First-principles data

| compound | space group | method | result |
|---|---|---|---|
| orthorhombic NiNpSn$_{2}$O$_{8}$ | Cmmm | r2SCAN+U shifted to the HSE06 gap | static refractive index n(0) 2.13; high-frequency dielectric constant ε$_{∞}$ 4.54; index of refraction at 589 nm 2.21; zero-frequency electronic birefringence Δn(0) 0.177; Δn at 589 nm 0.194; Abbe number 19 |
| CsOsO4 | I41/a | DFT (r2SCAN) | Cs 5p orbital occupancy per atom 6.0; DOS-weighted average of E − E$_{VBM}$ over occupied Cs 5p states -7.99 eV; Os 5d orbital occupancy per atom 4.8; DOS-weighted average of E − E$_{VBM}$ over occupied Os 5d states -7.21 eV; O 2p orbital occupancy per atom 4.7; DOS-weighted average of E − E$_{VBM}$ over occupied O 2p states -4.75 eV |
| tetragonal KBaNpO$_{4}$ | I4mm | DFT (r2SCAN) | Np–O nearest-neighbor distance 2.00 Å; Ba–O nearest-neighbor distance 2.60 Å; K–O nearest-neighbor distance 2.66 Å |
| orthorhombic Ba$_{2}$Zn$_{2}$In | Immm | DFT (r2SCAN) | ε$_{1}$ at 633 nm -6.0; Im(ε) at 633 nm 15 |